MgHgS₂ (R3m) by r2SCAN meta-GGA -> elastic constant (C11) 88.7 GPa, elastic constant (C12) 48.0 GPa, elastic constant (C13) 40.9 GPa, elastic constant (C33) 91.5 GPa, elastic constant (C44) 14.9 GPa, elastic constant (C14) -7.8 GPa
YMgInSn (Pmmm) by r2SCAN meta-GGA -> elastic constant (C44) 35.6 GPa, elastic constant (C55) 27.6 GPa, elastic constant (C66) 33.8 GPa
chromium tritelluride (P2₁/c) by r²SCAN+rVV10 -> elastic constant (C11) 36.1 GPa, elastic constant (C12) 14.0 GPa, elastic constant (C13) 21.6 GPa, elastic constant (C22) 63.7 GPa, elastic constant (C23) 20.3 GPa, elastic constant (C33) 69.9 GPa
indium(III) chloride (C2/m) by r²SCAN+rVV10 -> elastic constant (C11) 43.7 GPa, elastic constant (C12) 18.2 GPa, elastic constant (C13) 5.2 GPa, elastic constant (C22) 44.9 GPa, elastic constant (C23) 5.0 GPa, elastic constant (C33) 22.8 GPa
V₆ZnGa₂ (P1̄) by r2SCAN meta-GGA -> elastic constant (C45) 19.4 GPa, elastic constant (C46) 26.2 GPa, elastic constant (C56) 3.3 GPa
SrCaPdAu (Amm2) by r2SCAN meta-GGA -> elastic constant (C44) 20.0 GPa, elastic constant (C55) 28.0 GPa, elastic constant (C66) 29.6 GPa
Ti₂FeAs (P2₁/m) by r2SCAN meta-GGA -> elastic constant (C11) 253 GPa, elastic constant (C12) 90.2 GPa, elastic constant (C13) 72.9 GPa, elastic constant (C22) 162 GPa, elastic constant (C23) 141 GPa, elastic constant (C33) 162 GPa
monoclinic europium orthoniobate by r2SCAN meta-GGA -> elastic constant (C11) 215 GPa, elastic constant (C12) 68.0 GPa, elastic constant (C13) 130 GPa, elastic constant (C22) 207 GPa, elastic constant (C23) 88.8 GPa, elastic constant (C33) 255 GPa
Mo12Ge3Si (Pmmm) by r2SCAN meta-GGA -> elastic constant (C11) 472 GPa, elastic constant (C12) 149 GPa, elastic constant (C13) 149 GPa, elastic constant (C22) 470 GPa, elastic constant (C23) 149 GPa, elastic constant (C33) 471 GPa
antiperovskite Sc₃TlC by r2SCAN meta-GGA -> elastic constant (C11) 232 GPa, elastic constant (C12) 41.9 GPa, elastic constant (C44) 87.0 GPa
Sr₂GaRhO₅ (Cmc2₁) by r2SCAN meta-GGA -> elastic constant (C44) 59.0 GPa, elastic constant (C55) 49.9 GPa, elastic constant (C66) 62.4 GPa
(N₂H₆)(BF₄)₂ (P1̄) by r²SCAN+rVV10 -> elastic constant (C24) -1.6 GPa, elastic constant (C25) -1.3 GPa, elastic constant (C26) 1.0 GPa, elastic constant (C34) 2.5 GPa, elastic constant (C35) 8.5 GPa, elastic constant (C36) -2.2 GPa
MnCu₄Zn₃ (R3̄m) by r2SCAN meta-GGA -> elastic constant (C11) 226 GPa, elastic constant (C12) 90.3 GPa, elastic constant (C13) 69.7 GPa, elastic constant (C33) 243 GPa, elastic constant (C44) 35.0 GPa, elastic constant (C14) -40.3 GPa
Sc3CSbN (P-3m1) by r2SCAN meta-GGA -> elastic constant (C11) 239 GPa, elastic constant (C12) 85.9 GPa, elastic constant (C13) 50.0 GPa, elastic constant (C33) 202 GPa, elastic constant (C44) 61.8 GPa, elastic constant (C14) 1.7 GPa
Ba₂PdCuN (P4/mmm) by r2SCAN meta-GGA -> elastic constant (C11) 106 GPa, elastic constant (C12) 32.5 GPa, elastic constant (C13) 24.1 GPa, elastic constant (C33) 162 GPa, elastic constant (C44) 16.7 GPa, elastic constant (C66) 27.0 GPa
V₂SeS₃ (C2/m) by r²SCAN+rVV10 -> elastic constant (C11) 43.3 GPa, elastic constant (C12) 21.4 GPa, elastic constant (C13) 35.6 GPa, elastic constant (C22) 131 GPa, elastic constant (C23) 25.4 GPa, elastic constant (C33) 58.9 GPa